First-principles data

Crystal & Case & Functional & Remark & Result \\
\hline
Ru at the coherent interface of Ir(111) with Ru(0001) & Γ = 1/0.77 atoms/nm², 1:1 interface supercell, twisted by 0°, Ru lattice strained 0.5% and 0.5% & r²SCAN & not checked against measurements; an idealized interface, with no sites tried inside the Ru; the conductor would break within itself first & ΔE_seg (free surface) for a solute moving from a bulk Ir substitutional site onto the Ir fracture surface, negative if bound -0.11 eV \\
fcc Ir Σ9 (221)[1-10] symmetrical tilt grain boundary with Ti impurity & one solute per 0.89 nm² of boundary area & r²SCAN & not checked against measurements & surface segregation energy from a substitutional site in bulk Ir, solute at its most stable site on either fracture surface (negative if bound) -0.58 eV \\
interfacial Co at coincident Ir(111)/Ti(0001) & Γ = 1/1.02 atoms/nm², 16:13 interface supercell, twisted by 13.9°, Ti lattice strained 2.7% and 2.7% & r²SCAN & not checked against measurements; an idealized interface, with no sites tried inside the Ti; the interface's composition is only metastable; a lower structure may exist; the conductor would break within itself first & ΔE_seg (free surface) for a solute moving from a bulk Ir substitutional site onto the Ir fracture surface, negative if bound -0.29 eV \\
Mo at the coincidence-site-lattice interface Ir(111)/bcc Ta(110) & Γ = 1/0.77 atoms/nm², 6:5 interface supercell, twisted by 19.5°, Ta lattice strained 0.8% and -1.3% & r²SCAN & not checked against measurements; an idealized interface, with no sites tried inside the Ta; the conductor would break within itself first & ΔE_seg (free surface) for a solute moving from a bulk Ir substitutional site onto the Ir fracture surface, negative if bound -0.36 eV \\
F at the coincidence interface of Ir(111) with N-terminated WC-type TaN(0001) & one solute atom per 1.02 nm², matched at 16:13 surface cells, rotated by 13.9°, TaN strained by 2.7% and 2.7% & r²SCAN & not checked against measurements; an idealized interface, with no sites tried inside the TaN; the fracture surfaces are metastable; the host has moments that may be an artifact & ΔE_seg (free surface) for a solute moving from a bulk Ir substitutional site onto the Ir fracture surface, negative if bound -4.42 eV \\